Simulation summary

The reaction O-H* + O-Ta(NMe2)4* → (O)2Ta(NMe2)3* + HNMe2 (later ligand exchange; following O-H* + Ta(NMe2)5 → O-Ta(NMe2)4* + HNMe2; the grafted Ta is bonded to one O of the surface) on a-SiO2 surface, OH coverage 4.1 nm⁻² (1.45 nm² supercell) was studied in RPBE//r2SCAN+rVV10 (remark: not checked against measurements; one patch of a glass that a learned potential made), where its reaction energy (to the separated products) equals -0.60 eV, its reaction energy (to the separated products, at the best site found) equals -0.54 eV, its reaction energy (to the adsorbed products, before desorption) equals -0.57 eV and its desorption energy of the gaseous product equals -0.03 eV.

Within HSE06, a Gd-on-Mg substitution (GdMg) in MgSe2Zn (P-4m2) (ordered alloy, chemical potentials referenced to the elemental phases) (remark: the guest's 4f shell is frozen; not checked against measurements) is found to have a formation energy with Fermi level in mid gap of -0.86 eV, a most stable charge with Fermi level in mid gap of 1 e and a formation energy with Fermi level at valence band top (charge +1) of -2.33 eV.

Within HSE06, Tc on Mg's site in MgO (Fm-3m) (charge 0, spin 1/2, about D4h symmetry, nucleus: Tc with 6 O at 2.15 to 2.21 Å, part of the defect and with the most spin) (remark: not checked against measurements) is found to have a quadrupole coupling eQVzz/h of ⁹⁹Tc of 45.9 MHz and a field-gradient asymmetry η of 0.00.

Within RPBE on rescaled r2SCAN geometries, a freestanding 1.19-nm-thick (110)-oriented thin film of ZrSi2 (zirconium disilicide) (Cmcm) (atomic layers: 20, termination: Si on both faces, as-cut spacing to next Si layer: 0.37 Å, temperature: 300 K, transport direction: [001]) (remark: not checked against measurements) is found to have a ballistic conductance per width (Fermi level shifted by -0.2 eV) of 4.77 G₀/nm, a ballistic conductance per width (Fermi level shifted by -0.1 eV) of 3.81 G₀/nm, a ballistic conductance per width (Fermi level shifted by +0.1 eV) of 4.37 G₀/nm and a ballistic conductance per width (Fermi level shifted by +0.2 eV) of 4.41 G₀/nm.

the transition state for diffusion of P into the Si/Ti-terminated TiSi(210) surface (axes b < c < a, 1.0 P atoms/nm², between its most stable site up to 2.15 Å deep and that 2.15 to 4.3 Å deep) was studied in rev-vdW-DF2 (remark: the saddle leads to a state with a displaced host atom), where its vibrational frequency of P in the fixed host (lower of two modes across the path) equals 359 cm⁻¹ and its vibrational frequency of P in the fixed host (higher of two modes across the path) equals 469 cm⁻¹.

Within PBEsol on HSE06 geometries, a defect pair of a N-on-P substitution and an In monovacancy (NP–VIn) in InP (indium phosphide) (charge -2, spin 1/2, about Cs symmetry, nucleus: P with 3 In at 2.55 to 2.56 Å, with the most spin) (remark: the isotropic part lacks core polarization; in a test radical the isotropic part was over 25% off the all-electron value) is found to have an isotropic ³¹P hyperfine coupling a of 230 MHz and an axial ³¹P hyperfine coupling b (A∥ = a + 2b) of 184 MHz.

Within PBEsol ΔSCF on r2SCAN+rVV10 geometries, a C atom (bonded to H, N and 2 C; one of 2 alike) of intact adsorbed SiH3(NiPr2) on bare anatase TiO2(101) (coverage 0.86 per nm²) (remark: not checked against measurements) is found to have a core-level C 1s binding-energy shift (relative to C bonded to H, N and 2 C in gaseous SiH3(NiPr2)) of -0.32 eV.

Within r2SCAN+rVV10, a slab model of the orthorhombic Pca21 HfO2 (100) surface (free-standing, 4 cation layers) (polar axis along c, 2 H2O adsorbed on each surface per 25 Å² cell) (remark: not checked against measurements; sensitive to the arrangement of H; the k-mesh can miss a band edge) is found to have an electron affinity (mean of both faces) of 1.23 eV.

Within HSE06, Mo migration by the interstitial mechanism in 3C-SiC (F-43m) (path: the lowest for long-range travel, charge +1) (remark: not checked against measurements) is found to have a lowest principal value of the saddle's elastic dipole less the ground state's orientation average (positive if it expands the crystal) of -3.1 eV, a middle principal value of the saddle's elastic dipole less the ground state's orientation average (positive if it expands the crystal) of -1.7 eV and a highest principal value of the saddle's elastic dipole less the ground state's orientation average (positive if it expands the crystal) of 5.9 eV.

A freestanding 0.69-nm-thick (100)-oriented thin film of NbAs (niobium arsenide) (I4_1md) (slab of 4 atomic layers, ordered O adlayer (2.4 atoms/nm²) on the top surface) was studied in PBEsol on rescaled r2SCAN geometries (remark: a slightly lower magnetic state may exist), where its density of states at the Fermi level (per atom of the conductor) equals 0.784 states/(eV atom).

The band of the bend of OH bonded to two Zn (mixed with the twist of SiH2 bonded to two O; the higher in wavenumber of 2 such; one mode per cell) at the reacting site after the step O-H* + O-SiH2(NEt2)* → (O)2SiH2* + HNEt2 (earlier: SiH2(NEt2)2 binds at O-H and loses NEt2 as HNEt2) on a-InGaZnO4 surface at a coverage of 6.9 OH/nm² (1.2 nm² surface cell) was studied in r2SCAN+rVV10 (remark: such values missed their lab check in r2SCAN+rVV10; one small patch, and a learned potential made the glass; the product may have lower forms), where its harmonic wavenumber equals 762 cm-1.

Within PBEsol, interstitial B at the Σ9 (221)[1-10] symmetric tilt grain boundary in fluorite CoSi2 (solute concentration at the boundary of 1 atom/1.27 nm²) (remark: not checked against measurements; it's nearly two separate defects in one place; on the faces it's nearly two separate defects) is found to have a Rice-Wang change in the work of separation per solute atom (negative if embrittling) (solute left where the cleavage finds it) of -0.31 eV.

Within PBEsol (partly with r2SCAN force constants) + T-matrix and Boltzmann transport, a Ru-on-Al substitution (RuAl) in zinc-blende aluminum phosphide (F-43m) (charge state +1, free-carrier scattering neglected, defect concentration 1 × 10²⁰ cm⁻³) (remark: the same calculation in r2SCAN missed its lab check on dopants that give free carriers; the defect's scattering is probably a little low) is found to have a reduction of the lattice thermal conductivity at 300 K of 50 % and an added thermal resistivity at 300 K of 12 m K/kW.

An O atom (bonded to 2 Ga and 1 Zn at 1.82 to 1.88 Å) in amorphous Ga-Zn oxide (Ga:Zn = 5:1) (defect-free, quenched sample 7) was studied in HSE06 on r2SCAN geometries (remark: such values missed their lab check; a learned potential made the glass), where its quadrupole coupling C_Q of ¹⁷O equals 6.10 MHz.

The etch step *Al + *NH2 + HCl(g) → *Al-Cl + NH3(g) (HCl turning NH2 into NH3; once the site has reacted with 1 HCl) on AlN(10-10), with one F on each top Al and one H on each top N (0.93 nm² cell) was studied in HSE06-D3(BJ)//r2SCAN+rVV10 (remark: not checked against measurements; a higher saddle may lie on the way; includes a rearrangement after desorption; includes the relief of any strain from the step before; the saddle covers only a later part of the step), where its overall barrier (largest rise from any state to a later one, desorption included) equals 2.54 eV.

Within PBEsol on HSE06 geometries, Si on Hf's site next to a vacancy of O in HfZrO4 (Pc) (polar orthorhombic phase, Hf and Zr in alternate (001) planes, charge -1, spin 1/2, on the O site with 2 Hf and 1 Zr at a mean 2.11 Å, about C1 symmetry, nucleus: Zr with 7 O at 2.09 to 2.29 Å, 3.12 Å from the atom with the most spin) (remark: the isotropic part is numerically unsure by about 3 MHz; the isotropic part lacks core polarization) is found to have an isotropic ⁹¹Zr hyperfine coupling a of 10.3 MHz.

CH3CH(CH3)OH* → CH3C(CH3)OH* + H* on Ru(0001) precovered with 2.9 CH2CHCH2/nm² (supercell area of 1.02 nm²) was studied in rev-vdW-DF2 (remark: this method missed its lab check on clean surfaces' barriers; any barrier to entering the layer is left out), where its energy of the transition state relative to the gas-phase reactant equals 0.29 eV.

Within r2SCAN+rVV10//rev-vdW-DF2, the reaction WCl6* → WCl5* + Cl* on Si-terminated tetragonal WSi2(112) precovered with 7.2 H per nm² (1.24 nm² cell) (remark: the same calculation in rev-vdW-DF2 missed its lab check on clean surfaces' barriers; the layer rearranges into a higher form than its reference, and a lower one may exist; any barrier to entering the layer is left out; no saddle, and the path may rise further) is found to have an energy of the proposed path's top relative to the gas-phase reactant of -2.27 eV.

Within PBEsol, a lone Al adatom on an Bi-doped Al(111) surface (1/4 of top-layer sites substituted) (remark: the same calculation in r2SCAN+rVV10 missed its lab check on metal adatoms; the adatom is metastable, as it's lower once it enters or rearranges the surface; the added element's arrangement is assumed) is found to have an adsorption energy from the free atom (negative if bound) of -3.005 eV.

MoO2F2* → MoO2F* + F* on Mo(110) precovered with 10.7 CO/nm² (supercell area of 1.12 nm²) was studied in harmonic transition-state theory on r2SCAN+rVV10//rev-vdW-DF2 (remark: the same calculation in rev-vdW-DF2 missed its lab check on clean surfaces' barriers; the barrier may be too high, as the path starts above the reactants' lowest state; the layer rearranges into a higher form than its reference, and a lower one may exist; may be too fast, as any rise to the separated fragments isn't counted), where its log10 of the forward rate constant in s⁻¹ (200 °C) equals -3.9, its log10 of the forward rate constant in s⁻¹ (300 °C) equals -1.0 and its log10 of the forward rate constant in s⁻¹ (400 °C) equals 1.0.

Within r2SCAN+rVV10 on r2SCAN geometries, titanium interstitial in amorphous Al2O3 (E_F = E_g/2 above the VBM) (remark: not checked against measurements; a learned potential made the glass) is found to have a most stable charge state of 3 e.

a Zn adatom on Hf(0001) was studied in r2SCAN+rVV10 (remark: this method missed its lab check on barriers; the slab's magnetism may be an artefact), where its hopping diffusion barrier in the easiest direction equals 0.230 eV.

The Co impurity on the (111) surface of Ir (iridium) (Fm-3m) (Co dopant occupying a step-edge Ir lattice site, one dopant per 8.1 Å step length, non-reconstructed (332) vicinal slab, 12.5 Å terraces, close-packed B-step with a triangular microfacet) was studied in RPBE on rescaled PBEsol geometries, where its magnetic moment of Co equals 1.8 μB.

Within RPBE on rescaled r2SCAN geometries, an interstitial N atom (N(i)) in Ta2C (tantalum hemicarbide) (P-3m1) (NH3 and H2 partial pressures of 1 bar each, compound formation neglected) (remark: not checked against measurements; beyond the dilute limit, so only a formal value) is found to have a log10 of the solubility in N atoms per host atom (100 °C) of 2.7, a log10 of the solubility in N atoms per host atom (400 °C) of 1.8 and a log10 of the solubility in N atoms per host atom (800 °C) of 1.6.

Within r2SCAN on r2SCAN+rVV10 geometries, a surface O atom (bonded to H and 2 Zn; 0.2 Å above the adsorbate-free surface's top heavy atom) beside intact adsorbed EtSH on (0001)-oriented wurtzite-phase ZnO, surface-hydroxylated to 5.6 bridging OH groups/nm² (surface concentration Γ = 0.92 nm⁻²) (remark: the slab has an unscreened polarization field; at best metastable, as a reacted form is lower; a bond of the surface opens) is found to have a Bader charge of O (ground state) of -1.27 e and a Bader charge of O (with the core hole, counting its charge) of -0.81 e.

the gas-phase ion-pair formation e⁻ + NbCl5(NMe3) → NbCl5⁻ + NMe3⁺ + e⁻ was studied in PBE0-D3(BJ)//ωB97X-D3(BJ) (remark: not checked against measurements), where its thermochemical threshold energy at 0 K equals 5.29 eV.

An O atom (bonded to C and Si; one of 2 alike) of intact adsorbed Si(OEt)4 on pristine NiSi(010) in the Pnma setting with b as the smallest lattice parameter (surface concentration Γ = 0.44 nm⁻²) was studied in RPBE ΔSCF on r2SCAN+rVV10 geometries (remark: its lab check passed, but had no case like this; the thin slab distorts; the surface is metastable, as it has a lower form), where its core-level O 1s binding energy (from the Fermi level, calibrated to one measured line) equals 533.72 eV.

Within ωB97M-V/C-PCM//B3LYP-D4, the aqueous oxidation of the Si-Si bond of Si(SiH3)(OH)2-SiH3 (a cluster model of silicon) by HO2⁻ (2 further explicit waters, etchant at 1 mol/L, multistep oxidation) (remark: this method missed its lab check; the change with temperature is unreliable) is found to have a log10 of the Eyring rate per bond in s⁻¹ (80 °C, 1 mol/L of etchant) of 9.6.

Within rev-vdW-DF2, atomic Cl on Si-terminated TaSi2(10-12) with 5.9 Si per nm² preadsorbed (supercell area of 1.53 nm²) (remark: the search may have missed a lower arrangement of the layer) is found to have a net Bader charge on the adsorbate of -0.73 e, a work function change on adsorption of 0.07 eV and a highest harmonic wavenumber of the adsorbate of 324 cm-1.

A defect pair of substitutional N and an interstitial Ni atom (N(Si)–Ni(i)) in Si (silicon) (net spin moment: 0 μB for charge +1, 1 μB for charge 0, metastable defect configuration for charge 0) was studied in r2SCAN (remark: such values missed their lab check), where its relaxation energy (charge +1, from the geometry of charge 0) equals 0.20 eV, its Huang Rhys factor (charge +1, from the geometry of charge 0) equals 10, its effective phonon energy (charge +1, along the +1/0 configuration coordinate) equals 19 meV, its relaxation energy (charge 0, from the geometry of charge +1) equals 0.15 eV, its Huang Rhys factor (charge 0, from the geometry of charge +1) equals 8.7 and its effective phonon energy (charge 0, along the +1/0 configuration coordinate) equals 17 meV.

Within r2SCAN, wurtzite AlN co-doped with Ca (25% of cation sites) and Sn (25% of cation sites) (0 GPa, Al24Ca12Sn12N48 quasirandom supercell, single configuration, one polar domain) (remark: not checked against measurements) is found to have a piezoelectric constant e33 of 1.54 C/m², a piezoelectric constant e31 of -0.60 C/m², a piezoelectric constant e15 of -0.36 C/m² and a piezoelectric constant e31,f of a clamped film of -1.29 C/m².

An interstitial Fe atom (Fe(i)) in rhombohedral lanthanum aluminate (minimum-energy geometry along the jump path) was studied in PBEsol (remark: rough, as the host's stress is far from linear; a rival form or path lies close; the supercell may bias an open shell's anisotropy; not checked against measurements), where its lowest principal value of the elastic dipole (positive if it expands the crystal) (charge +3, Fermi level at the valence band top) equals 15.6 eV, its middle principal value of the elastic dipole (positive if it expands the crystal) (charge +3, Fermi level at the valence band top) equals 19.2 eV and its highest principal value of the elastic dipole (positive if it expands the crystal) (charge +3, Fermi level at the valence band top) equals 35.8 eV.